Computed values

* IrAl(001)/KNbO$_3$(001)/IrAl(001) capacitor (P4mm film, Ir-terminated electrodes) under short-circuit boundary conditions, 16 cation planes thick, ending in NbO$_2$ below and KO above, CsCl-type IrAl strained to fit the film, abrupt single-domain model, polarized toward the top interface, planes counted from the interface that the polarization points away from: r2SCAN+rVV10 (remark: not checked against measurements; the electrode is strained by up to 6.1%) layer-projected DOS at the Fermi energy, cation layer 13 0.065 per eV per cation, layer-projected DOS at the Fermi energy, cation layer 14 0.0031 per eV per cation, layer-projected DOS at the Fermi energy, cation layer 15 0.40 per eV per cation, layer-projected DOS at the Fermi energy, cation layer 16 0.15 per eV per cation